When In2Al2SbAsP2 [Pmm2] (2:2 superlattice) is calculated with TPSS (remark: doubtful: it includes the strain energy of another functional's geometry), the formation energy per atom is -0.27 eV/atom.